| Formula | Symmetry | Case | Method | Remark | Result |
|---|---|---|---|---|---|
| reaction Ni(dmap)2(g) + 3 SiH2I2(g) → NiSi(s) + 2 SiI3OCH(CH2N(CH3)2)(CH3)(g) + 3 H2(g) | - | dmap: 1-dimethylamino-2-propoxide | rev-vdW-DF2 | this method missed its lab check, putting depositions too far uphill | electronic reaction energy -3.75 eV; reaction free energy with each gas at 1 bar (200 °C) -4.15 eV; reaction free energy with each gas at 1 bar (300 °C) -4.22 eV; reaction free energy with each gas at 1 bar (400 °C) -4.31 eV |
| amorphous In-Ga-Zn oxide (In:Ga:Zn = 1:3:6) | - | In atom (neighbours O at 2.10, 2.11, 2.13, 2.21 and 2.29 Å; nearest metal Zn at 3.19 Å; 4.59 Å from the defect) at an O vacancy holding one H (charge 0; as H on metal; the missing O was bonded to 1 Ga and 3 Zn; nearest metals Zn at 1.5 Å, Zn at 1.9 Å, Zn at 2.3 Å, Ga at 2.5 Å and In at 3.6 Å) | HSE06 on r2SCAN geometries | a learned potential made the glass; it may ionize in a larger cell; this form is never the stable one in HSE06 | net s spin on the atom (in its PAW sphere) 0.006 electrons; net p spin on the atom (in its PAW sphere) 0.004 electrons; net d spin on the atom (in its PAW sphere) 0.001 electrons |
| interstitial chlorine in amorphous Ga2O3 | - | at a site where it rests at charge -1 as a chloride ion, with Cl bonded to Ga at 2.33 Å, Fermi level at the conduction band minimum, against ½Cl2 | r2SCAN | a learned potential made the glass; not checked against measurements; one site in one model; includes a lasting rearrangement of the glass | formation energy (charge -1) -1.82 eV |
| Sn on Ga's site with added F near the interface of amorphous HfO2 on amorphous InGaZnO4 | - | 1.1 Å into the amorphous InGaZnO4 from interface 1 | r2SCAN | one site in one model; a metastable level in HSE06; the glass itself may hold the carrier; includes a wider rearrangement of the stack; the same calculation in HSE06 missed its lab check | transition level above valence band of amorphous InGaZnO4 (+1/0) 0.77 eV |
| hydroxylated wz-ZnO(0001) (5.6 μ-OH nm⁻²) | - | surface Zn atom (bonded to 4 O; 1.3 Å below the adsorbate-free surface's top heavy atom) beside the adsorbed product of the step O-H* + Sn(OMe)4 → O-Sn(OMe)3* + MeOH, coverage 0.92 per nm² | r2SCAN ΔSCF on r2SCAN+rVV10 geometries | its lab check passed, but had no case like this; the slab has an unscreened polarization field; the slab's own field lowers the top's lines by roughly 0.2 eV against the substrate's; its calibration, in a metal, may not carry over; the product may have lower forms | core-level Zn 2p3/2 binding energy (from the vacuum level of the adsorbate-free surface, calibrated to one measured line) 1024.76 eV |
| polar orthorhombic (Pca21) HfO2 with La on 6.25% of the cation sites and H on 3.12% of the anion sites | - | stress-free, one quasi-random Hf30La2O62H2 cell, single domain, axis 1 the long one and 3 along the polarization as counted from fluorite | r2SCAN+rVV10 | not checked against measurements | piezoelectric constant e33 -1.46 C/m²; piezoelectric constant e31 -1.62 C/m²; piezoelectric constant e32 -1.44 C/m²; piezoelectric constant e15 -0.26 C/m²; piezoelectric constant e24 0.55 C/m² |
| oxygen vacancy near the a-ZrO2/a-Al2O3 interface | - | 1.9 Å into the amorphous Al2O3 from interface 1, total charge 0, reaction: the O vacancy + H2 → 2 H on its cations | RPBE | one path at one site in one model; not checked against measurements | forward barrier 1.23 eV; reverse barrier 2.25 eV; reaction energy (final less initial state) -1.02 eV |
| InP | F-43m | Ge on In's site at the P core of the 90° Shockley partial, Burgers vector 1/6⟨112⟩, line along ⟨110⟩, glide plane (111), core structure: glide set, with the double-period reconstruction, one defect per 16.7 Å of line | r2SCAN | - | distance from Ge to its nearest atom (at the core, charge +1) 2.34 Å; Löwdin charge of Ge (at the core, charge +1) 0.36 e; distance of its best site from the core's centre (charge +1) 6.5 Å; excess Voronoi volume of its best site in the clean core (charge +1) -3.4 % |
| O/Ru(0001) at θ = 1/4 ML, hcp hollow sites, (2×2) | - | band of the antisymmetric deformation of CH3 bonded to N (the lower in wavenumber of 2 such; one mode per cell) at the reacting site after the step Hf(NMe2)4 → Hf(NMe2)3* + NMe2*, 1.0 nm² cell | rev-vdW-DF2 | not checked against measurements; the product may have lower forms | infrared intensity (per cell, field normal to the surface) 0.4 km/mol |
| F occupying the oxygen site in underdense a-InGaZnO4 (ρ = 5.53 g cm⁻³) | - | at an O site originally bonded to Zn at 1.98 Å, In at 2.15 Å, In at 2.40 Å, In at 2.40 Å | HSE06 | a learned potential made the glass; not checked against measurements; one site in one model | Fermi level, counted upwards from the conduction band minimum, at which the ion takes two electrons and parts into a neutral O vacancy and a distant ion (charge +1) 0.43 eV |
| InSb (space group F-43m) doped with 2.3×10²⁰ cm⁻³ Sn occupying 1.56% of the In sublattice | - | periodic array of neutral dopants, at the undoped r2SCAN+rVV10 lattice, no spin-orbit coupling | LAK on r2SCAN geometries | not checked against measurements; the sampled k-points may miss some valleys | Fermi level above the conduction band edge 0.785 eV |
| cubic zinc selenide | - | Zn vacancy (V_Zn), charge -2, atom: Zn with 4 Se at 2.38 to 2.49 Å, 3.9 Å from the defect | r2SCAN ΔSCF | such values missed their lab check, which had only other elements | core-level Zn 2p binding-energy shift (relative to the perfect crystal) -0.79 eV; initial-state part of the Zn 2p shift (relative to the perfect crystal) -0.79 eV; final-state (screening) part of the Zn 2p shift (relative to the perfect crystal) 0.00 eV |
| wz-ZnO:Na,B with 8.33% Na and 8.33% B as percentages of all cation sites | - | stress-free, one quasi-random Zn40Na4B4O48 cell, single domain | r2SCAN | not checked against measurements | elastic constant C11 169 GPa; elastic constant C12 99 GPa; elastic constant C13 91 GPa; elastic constant C33 177 GPa; elastic constant C44 36 GPa |
| amorphous InGaO_x (In/Ga = 1/1) | - | In atom (bonded to 6 O; 3.91 Å from the defect) at an O vacancy (charge 0; the missing O was bonded to 3 In and 1 Ga; nearest metals In at 1.7 Å, Ga at 1.8 Å, In at 2.2 Å, In at 2.6 Å and Ga at 3.0 Å) | r2SCAN | such values missed their lab check, which had only other elements; a learned potential made the glass | quadrupole coupling C_Q of ¹¹⁵In 249 MHz; field-gradient asymmetry η 0.30 |
| Si(100)-(2×1), with one H on each dimer atom | - | Cu atom (in C5HCuF6O2; bonded to 2 O, and to 3 Si of the surface) of the adsorbed product of the step Si-H* + Cu(hfac)2 → Si-Cu(hfac)* + Hhfac, coverage 0.85 per nm² | PBEsol ΔSCF on r2SCAN+rVV10 geometries | not checked against measurements; the product may have lower forms; less sure for a transition metal in a compound | core-level Cu 2p3/2 binding-energy shift (relative to Cu bonded to 2 O and 2 C in gaseous Cu(hfac)(vtms)) -2.15 eV |
| SrTiO3(001) (tetragonal, SrO-terminated), starting from the bare surface, with 7.4 O per square nanometre exchanged for 2 Cl apiece | - | 1.21 nm² cell | r2SCAN+rVV10 | a rebuilt layer, which a real surface needn't reach | mean Bader charge before the modification (lifted surface Sr bonded to 5 Cl of the added atoms) 1.61 e; mean Bader charge after the modification (lifted surface Sr bonded to 5 Cl of the added atoms) 1.64 e |
| gaseous C4ClF10Sb (SMILES FC(F)(F)[C](F)(F)[Sb]([Cl])[C](F)(F)C(F)(F)F) | - | from the crystal with space group P21/c, 4 formula units per primitive cell | rev-vdW-DF2 | the crystal's bond lengths may be wrong, to judge by measurements | dipole moment 2.34 D; lowest harmonic wavenumber 20 cm-1; mean Sb-Cl bond length 2.351 Å; mean Sb-C bond length 2.281 Å |
| monoclinic zirconium dioxide | P2_1/c | As substitutional on O (As_O), on the O site with 4 Zr neighbours at a mean 2.21 Å, net spin 0 μB at charge +3 and 1 μB at charge +2, in a metastable form at charge +2 | HISS | it has rearranged away from the named sites; one charge is never the lowest (negative U); the host also self-traps holes; such values missed their lab check | emission width at 0 K (hole capture at charge +2) 0.55 eV |
| amorphous In-Zn oxide (In:Zn = 2:1) | - | In atom (bonded to 6 O; 2.03 Å from the defect) at an O vacancy (charge +2; the missing O was bonded to 3 In and 1 Zn; nearest metals In at 2.0 Å, Zn at 2.4 Å, In at 2.5 Å, In at 2.6 Å and Zn at 3.2 Å) | HSE06 on r2SCAN geometries | such values missed their lab check, which had only other elements; a learned potential made the glass | quadrupole coupling C_Q of ¹¹⁵In -114 MHz |
| 4H-SiC | P63mc | F on C's site next to a vacancy of Si, 4H polytype, charge -2, C1 but nearly Cs symmetry | HSE06 at r2SCAN's lattice | - | bond length F-Si (at the defect) 1.625 Å |
| cyclo[C(CH3)(SiH2)CHCHCHCH]* → cyclo[C(CH3)(SiH)CHCHCHCH]* + H* on the Sc/Si-terminated ScSi(010) surface (axes c < a < b) | - | - | optB88-vdW//rev-vdW-DF2 | not checked against measurements | reaction energy (each species adsorbed separately) -0.07 eV |
| freestanding ZrO2 membrane with (001) faces and 6 cation layers, derived from the monoclinic P21/c polymorph | - | 2×1 cell, bare, doped with 1 Ce for Zr per 54 Å² cell, dopants in the middle layers | r2SCAN+rVV10 | not checked against measurements | mean effective coordination number of Ce 6.7; mean bond length of Ce 2.285 Å; mean Bader charge of Ce 2.39 e; mean change in the bond vectors far from the dopants 0.07 Å |
| SiH2I2 adsorbed on the Ru/Si-terminated (110) facet of RuSi with CsCl-type structure at an I precoverage of 5.1 per nm² | - | 0.97 nm² cell | rev-vdW-DF2 | this method missed its lab check on clean surfaces | adsorption energy (negative if bound) -0.54 eV |
| monoclinic (P21/c) ZrO2 with Sc on 6.25% of the cation sites and Cl on 3.12% of the anion sites | - | stress-free, one quasi-random Zr30Sc2O62Cl2 cell | LDA | not checked against measurements | mean optical permittivity 5.38 |